Compound; Symmetry; Theory; Remark; Result
CaRu2SiC; Cmcm; DFT (r2SCAN); metallic, and in good metals electrons carry most of the heat; "bulk over shear modulus 2.68; longitudinal sound speed 6.37 km/s; transverse sound speed 3.18 km/s; mean sound speed 3.57 km/s; Debye temperature 430 K; minimum lattice thermal conductivity 1.2 W/(m K)"
Li2CaZnF6; R3; DFT (r2SCAN); -; distance to the next valence band 0.00 eV
Ti2NiPtSn2; Pm; r2SCAN with spin–orbit coupling; -; "valence spin splitting 0.00 meV; conduction spin splitting 10 meV; conduction spin splitting coefficient α 0.16 eV Å"
Ti4FeRu5; P4/mmm; DFT (r2SCAN); -; "mean Bader basin volume (Ti) 9.1 Å³; mean Bader basin volume (Fe) 10.8 Å³; mean Bader basin volume (Ru) 19.0 Å³"